α-cristobalite SiO$_{2}$(101) surface with 4.9 single silanol groups per nm², band of the Si-O stretch of OH bonded to Hf and Si (mixed with the torsion of OH bonded to Si; 2 modes per cell) at the reacting site before the step Hf-O-H* + HfCl4 → Hf-O-HfCl3* + HCl (earlier: HfCl4 binds at O-H and loses Cl as HCl, then H2O replaces the grafted group's Cl with OH, releasing HCl (three times)), cell area 1.6 nm² by GGA-PBEsol (remark: not checked against measurements) -> infrared intensity (per cell, field normal to the surface) 20 km/mol
a-InGaZnO$_{4}$ surface at a coverage of 6.9 OH/nm², band of the bend of OH bonded to Al and In (the higher in wavenumber of 2 such; one mode per cell) at the reacting site before the step O-AlCl2* + H2O → O-AlCl(OH)* + HCl (earlier: AlCl3 monomer binds at O-H and loses Cl as HCl), cell area 1.2 nm² by rev-vdW-DF2 (remark: not checked against measurements; one small patch, and a learned potential made the glass) -> infrared intensity (per cell, field normal to the surface) 6.1 km/mol
bare Rh(111), band of the antisymmetric Ru-C stretch of CH bonded to two C and Ru (mixed with the skeletal bend at CH bonded to two C and Ru; 2 modes per cell) at the reacting site after the step RuCp2 → Ru(C5H5)* + C5H5*, 1.0 nm² cell by r2SCAN+rVV10 (remark: not checked against measurements; the product may have lower forms) -> infrared intensity (per cell, field normal to the surface) 0.0 km/mol
Si(001)-(2×1) surface terminated with hydrogen except at the reaction site, band of the Si-H stretch of SiH3 bonded to C (2 modes per cell) at the reacting site after the step Si2H6(g) → SiH3* + SiH3* (at the two atoms of one dimer (bare Si and bare C)), cell area 2.4 nm² by GGA-PBEsol (remark: not checked against measurements; the product may have lower forms; rough, from few k-points) -> infrared intensity (per cell, summed over both in-plane directions) 180 km/mol
hydroxylated m-ZrO$_{2}$(001) surface at a bridging OH coverage of 7.5 nm⁻², band of the O-H stretch of OH bonded to two Zr (one mode per cell) at the reacting site after the step O-H* + HfCl4 → O-HfCl3* + HCl, cell area 1.1 nm² by rev-vdW-DF2 (remark: not checked against measurements; the product may have lower forms) -> infrared intensity (per cell, field normal to the surface) 22 km/mol
β-Si$_{3}$N$_{4}$(0001) with 6.0 NH$_{2}$/nm² and 6.0 NH/nm², band of the symmetric N-H stretch of weakly hydrogen-bonded NH2 bonded to Hf and Si (the higher in wavenumber of 2 such; one mode per cell) at the reacting site after the step N-HfCl2(NH2)* + NH3 → N-HfCl(NH2)2* + HCl (earlier: HfCl4 binds at N-H and loses Cl as HCl, then NH3 replaces the grafted group's Cl with NH2, releasing HCl), cell area 1.5 nm² by GGA-PBEsol (remark: not checked against measurements; the product may have lower forms; rough, from few k-points) -> infrared intensity (per cell, summed over both in-plane directions) 51 km/mol
clean Cu(100), band of the antisymmetric Si-C stretch of CH3 bonded to Si (mixed with the rock of CH3 bonded to Si; 2 modes per cell) at the reacting site after the step SiMe3(NMe2) → SiMe3* + NMe2*, cell area 1.0 nm² by GGA-PBEsol (remark: not checked against measurements; the product may have lower forms) -> infrared intensity (per cell, field normal to the surface) 0.0 km/mol
surface-hydroxylated α-Al$_{2}$O$_{3}$(0001) with bridge-bonded OH at an areal density of 15.3 nm⁻², band of the bend of OH bonded to two Al and Hf (the lower in wavenumber of 2 such; 2 modes per cell) at the reacting site after the step O-H* + HfBr4 → O-HfBr3* + HBr, cell area 1.4 nm² by GGA-PBEsol (remark: not checked against measurements; the product may have lower forms; rough, from few k-points) -> infrared intensity (per cell, summed over both in-plane directions) 720 km/mol
H-passivated Si$_{0.5}$Ge$_{0.5}$(100)-2×1 surface with one H atom per dimer atom, band of the antisymmetric Hf-N stretch of N bonded to two C and Hf (mixed with the rock of CH3 bonded to C; one mode per cell) at the reacting site after the step Si-H* + Hf(NEtMe)4 → Si-Hf(NEtMe)3* + HNEtMe, cell area 1.2 nm² by GGA-PBEsol (remark: not checked against measurements; one random arrangement of the alloy; the product may have lower forms) -> infrared intensity (per cell, field normal to the surface) 0.4 km/mol
hydroxylated m-HfO$_{2}$(001) surface at a bridging OH coverage of 7.6 nm⁻², band of the O-H stretch of hydrogen-bonded OH bonded to two Hf (the lower in wavenumber of 2 such; one mode per cell) at the reacting site after the step O-H* + (O)2HfCl2* → (O)3HfCl* + HCl (earlier: HfCl4 binds at O-H and loses Cl as HCl, then the grafted group loses Cl as HCl to another O-H; one surface proton had also moved), cell area 1.1 nm² by r2SCAN+rVV10 (remark: not checked against measurements; the product may have lower forms) -> infrared intensity (per cell, field normal to the surface) 3.0 km/mol
clean, 2×1-reconstructed (001) face of germanium, band of the antisymmetric Si-Cl stretch of Cl bonded to Si (mixed with the bend of GeH bonded to three Ge; 2 modes per cell) at the reacting site after the step SiH2Cl2(g) → SiHCl2* + H* (at the two atoms of one dimer (bare Ge and bare Ge)), cell area 2.6 nm² by rev-vdW-DF2 (remark: not checked against measurements; the product may have lower forms) -> infrared intensity (per cell, field normal to the surface) 0.1 km/mol
bare hexagonal La$_{2}$O$_{3}$(0001), band of the Hf-Cl stretch of Cl bonded to Hf and La (one mode per cell) at the reacting site after the step HfCl4 → HfCl3* + Cl*, cell area 1.2 nm² by GGA-PBEsol (remark: not checked against measurements; other bonds also changed, which the equation doesn't show; the product may have lower forms; rough, from few k-points) -> infrared intensity (per cell, summed over both in-plane directions) 160 km/mol
bare Mo(110), band of the C-H stretch of CH3 bonded to In and Mo (the higher in wavenumber of 2 such; one mode per cell) at the reacting site after the step InMe3 → InMe2* + Me*, 1.1 nm² cell by r2SCAN+rVV10 (remark: not checked against measurements; the product may have lower forms) -> infrared intensity (per cell, field normal to the surface) 3.7 km/mol